Simulation summary

| compound | symmetry | system | functional | remark | result |
|---|---|---|---|---|---|
| KCa2Ta3O10 | P21, monoclinic | - | r2SCAN | - | degree of flatness of the equilibrium particle shape 1.87; fraction of the Wulff shape covered by the predominant {hkl} family 50 %; average surface energy of the equilibrium crystal shape 0.94 J m⁻² |
| Ca7LaCr7SiO32 | I222 | - | r²SCAN+U | the magnetic order is undecided | maximum local magnetic moment 0.20 μ_B; magnetization 0.02 T; E(lowest non-FM order) − E(FM) 0.0 meV per magnetic atom |
| BiGeSbO6 | P312, trigonal | - | r2SCAN | - | density ρ 7.23 g/cc; E_hull (compound itself excluded from the hull) 4 meV/atom; cohesive energy of the solid 4.47 eV/atom |
| BaSrLaAlO5 | Pbcm, orthorhombic | - | HSE06 | - | volume 15.0 A^3/atom |
| Ca2PbSnTe4 | R-3m | - | r²SCAN+rVV10 | - | bulk modulus B 43 GPa |
| Ni3CoTe8 | P-3m1, trigonal | - | r2SCAN | - | magnetization M 0.00 μ_B/atom |
| NaCaAsO4 | Cmcm, orthorhombic | - | r²SCAN+rVV10 | - | splitting between the lowest and next conduction bands at the conduction band minimum 2.40 eV; minimum splitting between the top two valence bands near the VBM 0.04 eV; hole effective mass in the lightest direction 1.69 m₀; magnitude of the exchange splitting of the valence band edge 0.00 eV; energy separation to the next band at the valence band maximum 0.17 eV |
| LuTi2N2 | Immm | (011) surface | PBEsol | - | work function 3.59 eV |